Calculated properties

Task: estimate the PBEsol ΔSCF on r2SCAN+rVV10 geometries result for a surface Ru atom (bonded to 6 Al and 4 Ru, and to W and Cl of the adsorbate; 0.2 Å above the adsorbate-free surface's top heavy atom; one of 2 alike) beside reacted WCl6 (split into Cl4W (on Al and Ru) and 2 × Cl (on Al and Ru)) on bare (110) face of RuAl (1.00 nm⁻² coverage) (remark: its lab check passed, but had no case like this; its calibration, in a metal, may not carry over; other products may be lower).
Answer: binding energy of the Ru 3d5/2 photoemission line (zero at the Fermi level, calibrated using one measured line) 279.45 eV

Task: estimate the ωB97M-V//ωB97X-D3(BJ) result for gaseous WCl5(C2H4) (name: pentachloro(ethylene)tungsten) (remark: not checked against measurements).
Answer: EA_vert 3.31 eV, EA_adiab 3.61 eV and vertical electron detachment energy of the anion 3.91 eV